At the DFT-PBE level, substitutional Pb on the Si site (PbSi) in rhombohedral ordered Sn₀.₅Si₀.₅C [R3m] (sublattice concentration 1/7) shows a substitution energy of 2.57 eV. According to r2SCAN+SOC, Ga substituting for Si (next to 3 Co, 1 Ni and 1 Si) in HfCoNiSi2 [C2/m] (1 in 12) (remark: doubtful: it includes the strain energy of another functional's geometry) has a substitution energy of 1.08 eV. According to DFT (LDA), As substituting for Se in Tl3VSe4 [I-43m] (1 in 16) (remark: doubtful: it includes the strain energy of another functional's geometry) has a substitution energy of 2.02 eV. According to r2SCAN+SOC, C substituting for B in WB4 [Immm] (under +1.5% of biaxial strain in the (001) plane, 1 in 32) (remark: doubtful: it includes the strain energy of another functional's geometry) has a substitution energy of 2.16 eV.